Simulation summary

the Bethe-Salpeter equation for an X-ray absorption spectrum (on r2SCAN's bands) run on rhombohedral lithium bifluoride (LiHF2) [R-3m] finished: BSE absorption cross-section at the first Li K-edge peak = 8.100 Mb